DFT results

| Formula | Symmetry | System | measured | Method | Remark | Result |
|---|---|---|---|---|---|---|
| tantalum germanide (TaGe) | R-3m, No. 166 | - | - | r²SCAN | - | calculated band gap 0.00 eV |
| yttrium niobium oxide (YNbO4) | P-4m2, No. 115 | - | YNbO4 (M fergusonite (monoclinic), C2/c): highest zone-centre phonon 832 cm⁻¹ (Raman-active modes only, Raman spectroscopy) | revPBE | without LO-TO splitting | top optical phonon 605 cm⁻¹ |
| β-Si3N4 | P63/m | started as P63/m | - | GGA-PBE | - | energy relative to the P31c structure -0.25 meV/atom |
| AsGa2InSb2 | P3m1, No. 156 | +0.5% biaxial strain parallel to (11-20) | - | GGA-PBEsol | - | volume 28.8 Å³ per atom |
| Ge4SeSnTe4 | Cm, No. 8 | -1% biaxial strain parallel to (010) | - | GGA-PBEsol | - | volume 25.7 Å³ per atom |
| rock salt NZr | Fm-3m, No. 225 | - | - | optB88-vdW | without LO-TO splitting | top optical phonon 483 cm⁻¹ |
| intermetallic PdPb2 | I4/mcm, No. 140 | -1% biaxial strain parallel to (001) | - | DFT-LDA | - | density of states within about 0.2 eV of the Fermi level 0.508 states/eV per atom |
| C3Si2 | Imma, No. 74 | - | - | rev-vdW-DF2 | - | calculated band gap 0.00 eV |